Within r²SCAN, the (1-11) Be<sub>8</sub>PbSn<sub>7</sub>As<sub>12</sub>P<sub>4</sub> surface (#1) is found to have a surface energy of 0.87 J/m².